ordered Zr₀.₂₅Ti₀.₇₅Ga₀.₂₅Al₀.₇₅ (Pm); AM05 (remark: doubtful: it includes the strain energy of another functional's geometry); mixing energy relative to Ti₄GaAl₃ and Zr₄GaAl₃ in the Pmmm structure 19.66 meV atom⁻¹